Computed values

Fe3Ni (I4/mmm), cobalt replacing nickel, 1 in 9 by DFT (PBEsol) → total spin moment per cell 69.77 μB, maximum atom-resolved spin moment 2.513 μB
Ba2MnWO6 (I4/mmm), sulfur replacing oxygen, 1 in 18 by r2SCAN meta-GGA (remark: not the ground state) → total spin moment per cell 15 μB, maximum atom-resolved spin moment 4.316 μB
CsScHgF6 (P312), neutral fluorine interstitial, 27-atom cell by DFT-LDA → total spin moment per cell 0.999 μB, maximum atom-resolved spin moment 0.213 μB
La2MoO6 (P21/c), neutral lanthanum interstitial, 36-atom cell by TM → total spin moment per cell 1 μB, maximum atom-resolved spin moment 0.729 μB
Y2GeO5 (C2/c), arsenic replacing germanium, 1 in 4 by r2SCAN meta-GGA → total spin moment per cell 1 μB, maximum atom-resolved spin moment 0.235 μB
galena (PbS) (Fm-3m), Ir substituting for Pb, 6.25% Ir by HSE06 hybrid DFT (remark: doubtful) → total spin moment per cell 1 μB, maximum atom-resolved spin moment 0.313 μB
CaFeGaO4 (Cmcm), Co substituting for Fe, 1 in 6 by r2SCAN+rVV10 → total spin moment per cell 1 μB, maximum atom-resolved spin moment 3.825 μB
Sr3SbBr3 (Pm-3m), neutral antimony antisite on the bromine site, 28-atom cell by AM05 (remark: doubtful: the moment doesn't fit the electron count, so bands are partly filled on this k-mesh) → total spin moment per cell 1.848 μB, maximum atom-resolved spin moment 0.460 μB
La2Hf3O9 (I23), scandium replacing hafnium, 1 in 6 by DFT (PBEsol) → total spin moment per cell 0.999 μB, maximum atom-resolved spin moment 0.178 μB
orthorhombic CuGeO3, cadmium replacing germanium, 1 in 6 by r2SCAN meta-GGA (remark: not the ground state) → total spin moment per cell 4 μB, maximum atom-resolved spin moment 0.690 μB
Sn3Br2I4 (P-3m1), neutral iodine vacancy defect (site 2 of 2), 36-atom cell by r2SCAN meta-GGA → total spin moment per cell 1 μB, maximum atom-resolved spin moment 0.123 μB
BaH2Ni3V2O10 (R-3m), gold replacing nickel, 1 in 6 by r2SCAN meta-GGA (remark: not the ground state) → total spin moment per cell 11 μB, maximum atom-resolved spin moment 1.671 μB
KCuTe (P-6m2), neutral copper vacancy defect, 24-atom cell by r2SCAN meta-GGA (remark: doubtful) → total spin moment per cell 0.168 μB, maximum atom-resolved spin moment 0.019 μB
CsRbTe (P4/nmm), neutral rubidium vacancy defect, 24-atom cell by DFT (PBEsol) → total spin moment per cell 1 μB, maximum atom-resolved spin moment 0.147 μB
InGa2AlAs4 (Pmm2), neutral arsenic vacancy defect (next to 2 Al and 2 In), 32-atom cell by TPSSh (remark: doubtful) → total spin moment per cell 0.500 μB, maximum atom-resolved spin moment 0.054 μB
tetragonal AgGaS2, nitrogen replacing sulfur, 1 in 16 by DFT (PBEsol) (remark: doubtful) → total spin moment per cell 0.220 μB, maximum atom-resolved spin moment 0.042 μB